DFT results

Formula; Case; Method; Remark; Average bond length for the stretching mode [Å]; Longitudinal Cartesian force constant between the bonded atoms [eV/Å²]
amorphous SiO2 with 4.1 OH per nm²; "band of the Si-O stretch of OH bonded to Si (the lower in wavenumber of 2 such; one mode per cell) at the reacting site after the step O-H* + Hf(NEtMe)4 → O-Hf(NEtMe)3* + HNEtMe, 1.5 nm² cell"; r²SCAN+rVV10; "one small patch, and a learned potential made the glass; the product may have lower forms"; 1.626; 25.9